r²SCAN gives La2YZnS5 in Cmc21 a shear modulus of 37.0 GPa, a Young's modulus E of 95.1 GPa, a Poisson ratio of 0.29, a theoretical density of 4.85 g/cm^3, a B of 73.0 GPa and an elastic anisotropy (universal index) of 0.61.
r²SCAN with spin–orbit coupling gives KZnAs in P63/mmc a spin splitting of the valence band of 0.00 meV, a linear-in-k valence-band spin-splitting parameter of 0.00 eV Å, an energy separation of the spin-split conduction bands of 0.00 meV and a spin-splitting strength α in the conduction band of 0.00 eV Å.
r²SCAN gives Lu7Ni2Te2 in Imm2 a Lu 5d partial density of states at the Fermi level per eV per Lu atom of 0.86, a Lu 4f partial density of states at the Fermi level per eV per Lu atom of 0.002, a Ni 3d partial density of states at the Fermi level per eV per Ni atom of 0.27, a Te 5s partial density of states at the Fermi level per eV per Te atom of 0.010 and a Te 5p partial density of states at the Fermi level per eV per Te atom of 0.050.
r²SCAN predicts that SrMnCoAs2 in I-4m2 has an EFG tensor eigenvalue Vzz for As of -7.09 ×10²¹ V/m², a ηQ(As) of 0.34, an absolute value of eQV_zz/h at the arsenic nucleus of 53.3 MHz and a highest As NQR frequency of 27.1 MHz.
HSE gives Ag3Sb2F18 in P21/c a magnitude of the largest Ag magnetic moment within atomic spheres of 0.63 μ_B.
r²SCAN predicts that RbYbHfF7 in Cmcm has an average QTAIM atomic volume of Rb of 27.2 Å3, an average QTAIM atomic volume of Yb of 14.6 Å3, an average QTAIM atomic volume of Hf of 9.6 Å3 and an average QTAIM atomic volume of F of 15.9 Å3.
r²SCAN predicts that ordered Sr2Ge0.5Si0.5 in R-3m has an effective hole mass parallel to the ab plane of 1.6 m₀ and a c-axis hole effective mass of 1.7 m₀.
r²SCAN+U gives Rb3UO4 in Cmmm a U spin moment magnitude (with SOC) of 0.77 μ_B.
r²SCAN predicts that SrNiPuS3 in Cmcm has a Bader partial charge averaged over Sr sites of 1.54 e, a Bader partial charge averaged over Ni sites of 0.31 e, a Bader partial charge averaged over Pu sites of 1.77 e and a Bader partial charge averaged over S sites of -1.21 e.
r²SCAN gives recoil-free γ-ray resonance absorption by iridium-193 in UIrGa5 in P4/mmm an Ir isomer shift relative to Ir metal of 0.01 mm/s.
r²SCAN gives Sc4Pt2Cu in R-3m an interband ε2 at 0.5 eV of 65, an interband ε2 at 0.75 eV of 35, an interband ε2 at 1 eV of 28, an interband ε2 at 1.25 eV of 25, an interband ε2 at 1.5 eV of 17 and an interband ε2 at 2 eV of 9.1.
r²SCAN gives La2Cu5Au5 in Pmmm an Au 5d orbital occupancy per atom of 9.6 and a mean energy of the filled gold 5d states measured from the Fermi level of -5.11 eV.
r²SCAN predicts that AcBrF2 in Cmcm has an average QTAIM atomic volume of Ac of 21.6 Å3, an average QTAIM atomic volume of Br of 37.7 Å3 and an average QTAIM atomic volume of F of 14.3 Å3.
r²SCAN predicts that Pd6AuIn2 in C2/m has a Pd 4d orbital occupancy per atom of 9.4, a mean energy of the filled palladium 4d states measured from the Fermi level of -2.60 eV, an Au 5d orbital occupancy per atom of 9.7, a mean energy of the filled gold 5d states measured from the Fermi level of -4.44 eV, an In 5s orbital occupancy per atom of 1.1 and a mean energy of the filled indium 5s states measured from the Fermi level of -6.30 eV.
r²SCAN+rVV10 shifted to the HSE06 gap predicts that La12Sn5S28 in P1 has a calculated E_onset − Eg of 0.12 eV, a direct absorption onset at α = 10 μm⁻¹ of 3.42 eV, a linear absorption coefficient (direct transitions, 589 nm) of 0.00 per μm and a maximum theoretical PV efficiency for a 0.5-micrometer-thick absorber (direct absorption only) of 10.2 %.
r²SCAN gives Nb6Si5 in Ibam (remark: metallic, and in good metals electrons carry most of the heat) a Pugh's ductility index (B/G) of 1.70, a P-wave velocity VP of 7.24 km/s, a sound velocity vT (shear mode) of 4.16 km/s, a mean sound velocity vm of 4.62 km/s, a T_Debye of 549 K and a minimal lattice thermal conductivity (k_min) of 1.4 W/mK.
r²SCAN predicts that CdAs in Pbca has a bulk modulus of 59 GPa.
r²SCAN predicts that La2IrPdAu in P4/nmm has an average QTAIM atomic volume of La of 21.7 Å3, an average QTAIM atomic volume of Ir of 32.8 Å3, an average QTAIM atomic volume of Pd of 18.7 Å3 and an average QTAIM atomic volume of Au of 26.4 Å3.
r²SCAN gives Y6RhAu5 in Immm a Bader partial charge averaged over Y sites of 1.71 e, a Bader partial charge averaged over Rh sites of -1.82 e and a Bader partial charge averaged over Au sites of -1.69 e.
r²SCAN predicts that K3SbO4 in P2/c has a K 3p orbital occupancy per atom of 6.0, an occupied K 3p band centre relative to the VBM of -12.26 eV, a Sb 5s orbital occupancy per atom of 0.8, an occupied Sb 5s band centre relative to the VBM of -7.30 eV, a Sb 5p orbital occupancy per atom of 1.1 and an occupied Sb 5p band centre relative to the VBM of -3.78 eV.
r²SCAN+rVV10 predicts that CsScTeSe in R3m has an absolute value of eQV_zz/h at the scandium nucleus of 0.666 MHz, a highest Sc NQR frequency of 0.143 MHz, an EFG tensor eigenvalue Vzz for Te of -0.30 ×10²¹ V/m², a ηQ(Te) of 0.00, an EFG tensor eigenvalue Vzz for Se of -1.90 ×10²¹ V/m² and a ηQ(Se) of 0.00.
r²SCAN+rVV10 predicts that Y2Sb2O in C2/m has a bulk resistivity times mean free path along the axis where the product is largest of 308 ×10⁻¹⁶ Ω m².
r²SCAN+rVV10 predicts that Rb3Ag2MgBr9 in P-3m1 has a Rb 4p orbital occupancy per atom of 6.0, a mean energy of the filled rubidium 4p states measured from the Fermi level of -9.83 eV, an Ag 4d orbital occupancy per atom of 9.6, a mean energy of the filled silver 4d states measured from the Fermi level of -3.75 eV, a Br 4p orbital occupancy per atom of 5.6 and a mean energy of the filled bromine 4p states measured from the Fermi level of -1.94 eV.
r²SCAN gives Bi12O16F5 in P-1 an energy above the ground-state hull of 44 meV per atom, a cohesive energy of 3.87 eV atom⁻¹, a theoretical density of 9.05 g/cm^3 and a DFT+SOC formation energy of -1.355 eV atom⁻¹.